Calculated properties

Q: What does r²SCAN on r²SCAN+rVV10 geometries give for a surface Ni atom (bonded to 6 Al and 4 Ni, and to Cl of the adsorbate; 0.2 Å below the adsorbate-free surface's top heavy atom; one of 2 alike) beside reacted MoOCl4 (split into Cl3MoO (on Al and Ni) and Cl (on Al and Ni)) on bare NiAl(110) (coverage 1.08 per nm²) (remark: other products may be lower)?
A: The atoms-in-molecules (AIM) charge on Ni in the ground state is -1.33 e, the Bader charge on core-ionised Ni, counting the hole's positive charge is -0.60 e and the full span of initial-state Ni 2p3/2 XPS shifts within the set of like atoms (highest − lowest) is 0.12 eV.

Task: estimate the r²SCAN on r²SCAN+rVV10 geometries result for a surface Ni atom (bonded to 3 Si, and to N of the adsorbate; 0.2 Å above the adsorbate-free surface's top heavy atom) beside reacted NF3 (split into N (on Ni and Si) and 3 × F (on Si)) on bare, unpassivated NiSi(010) (space group No. 62, Pnma setting, b shortest) (coverage 0.89 per nm²) (remark: the thin slab distorts; the surface is metastable, as it has a lower form; other products may be lower).
Answer: atoms-in-molecules (AIM) charge on Ni in the ground state -0.02 e and Bader charge on core-ionised Ni, counting the hole's positive charge 0.22 e